formula, symmetry, case, method, remark, result
alpha-Al2O3, R-3c, interstitial Ta (Ta_i), r²SCAN, -, Bader charge of the Ta atom (defect charge +3) 1.82 e; Bader charge of the Ta atom (defect charge +1) 0.69 e; Bader charge of the Ta atom (defect charge 0) 0.11 e; Bader charge of the Ta atom (defect charge -2) -0.94 e; Bader charge of the Ta atom (defect charge -3) -1.21 e
amorphous HfO2 with 6.7 OH/nm², -, "reaction O-H* + Hf(MeCp)2Me(OMe) → O-Hf(MeCp)2Me* + MeOH (Hf(MeCp)2Me(OMe) = methoxo(methyl)bis(methylcyclopentadienyl)hafnium) at a full inhibitor layer of acetic acid (bound by AcOH + OH* → C2H3O2* + H2O; 6.7 per nm²), less one molecule per cell,, simulation cell cross-section 1.19 nm²", ωB97M-V//r2SCAN+rVV10, "not checked against measurements; a surface atom is drawn up, over an unknown barrier; one patch of a glass that a learned potential made", reaction energy (from the separated reactants to the adsorbed products) -0.03 eV
Si-O bond-breaking step in wet etching of low-k OSG (modeled by the Si(OSiH3)(CH3)2-OSiH3 cluster) by HF plus H3O⁺ in water, -, "3 extra explicit H2O, [preassociated etchant] = 1 M, direct route, no adduct", B3LYP-D4/C-PCM, this method missed its lab check, Gibbs energy rise at 25 °C (between the two points that set ωB97M-V's barrier) 91.6 kJ/mol
gas-phase abstraction Si(CH3)3(N(CH3)2) + CH3 → Si(CH2)(CH3)2(N(CH3)2) + CH4, -, -, PW6B95-D3(BJ)//ωB97X-D3(BJ), the same calculation in ωB97M-V missed its lab check on activation energies, "activation enthalpy at 298 K (from separated reactants, doublet path) 39.6 kJ/mol"
hydrogen-passivated Si0.5Ge0.5(100)-2×1 surface with a single H bonded to every dimer atom, -, "etch step (*GeH)(*Si)2SiF + HF(g) → (*GeH)(*Si)SiF2 + *SiH (HF breaking the Si-Si back bond), Si site with initial bond lengths Si–F 1.62 Å, Si–Si 2.35 and 2.36 Å, Si–Ge 2.46 Å, cleavage of the 2.36 Å bond, 1.22 nm² surface cell", r2SCAN+rVV10, not checked against measurements; one random arrangement of the alloy, adsorption energy before reaction (negative if bound) -0.40 eV; reaction energy (from the separated reactants to the product) -0.98 eV
isolated neutral Kr–Ag diatomic system, -, "lowest electronic state found, unrestricted calculation", scalar-relativistic ωB97M-V, unlike r2SCAN's, net number of unpaired spins (0.4 Å apart) 3; net number of unpaired spins (0.5 Å apart) 1
"amorphous mixed oxide of indium, gallium and zinc in the atomic proportions 5:1:6", -, "O atom (bonded to 1 In and 2 Zn; 3.87 Å from the defect) at interstitial H (charge +1; as a hydroxyl; nearest metals Zn at 2.2 Å, Zn at 2.3 Å, Zn at 2.4 Å, In at 2.8 Å and In at 2.9 Å)", LAK on r2SCAN geometries, such values missed their lab check; a learned potential made the glass, quadrupole coupling C_Q of ¹⁷O -2.10 MHz
amorphous Si3N4 with one added Ba atom, -, "defect charge 0, energetically preferred site of each cell, arithmetic mean over cells", PBEsol on r2SCAN geometries, not checked against measurements; a learned potential made the glass; the guest binds to a flaw of the glass in some cells; this method may prefer other sites, solution energy (against bulk Ba) -1.97 eV; solution energy (against a free Ba atom) -4.09 eV
Ba-substituted perovskite SrTiO3 (1 Ba on Sr sites per 4 formula units), -, "(110)-oriented Pm film, misfit strain um = +2%, pseudocubic lattice vectors ordered a ≤ b", LDA, not checked against measurements; for one orientation of the dopants; omits the quantum motion that keeps real SrTiO3 non-polar; includes local shifts around the defects, mean polar displacement of Ti along a 0.050 Å; mean polar displacement of Ti along b 0.050 Å; mean polar displacement of Ti along c 0.118 Å
an adlayer of NiCp on Ni-terminated δ-Ni2Si(100) (axes b < a < c), -, 1.57 nm² cell, optB88-vdW//rev-vdW-DF2, not checked against measurements; lies above a mixture of thinner and denser layers in rev-vdW-DF2, "mean formation energy per adsorbate (1.9 per nm², against Ni(s), CH4(g) and H2(g)) 4.53 eV; mean formation energy per adsorbate (5.1 per nm², against Ni(s), CH4(g) and H2(g)) 5.61 eV"
regular Al-O bond near the interface of Al2O3 on GaN(0001), -, "1.6 Å into the amorphous Al2O3 from interface 1, the Ga face, (0001), of GaN against Al2O3, total charge 0, reaction: among the atoms of Al-O + H2, a step that breaks Ga-O, O-Al and H-H and forms Ga-H and O-H", r²SCAN, one path at one site in one model; not checked against measurements, reaction energy (final less initial state) 0.49 eV
HfZrO4, Pc, "Ga on Hf's site, net spin 0 μB at charge -1 and 1 μB at charge -2", HSE, one charge is never the lowest (negative U), mass-weighted displacement ΔQ between the charge states (-1/-2) 3.36 amu^½ Å; largest displacement of an atom between the charge states (-1/-2) 0.46 Å